Computed values

Calculations on NbPtSSe3 (#156) with HSE06+D3(BJ) yield a volume of 19.8 Å³ per atom.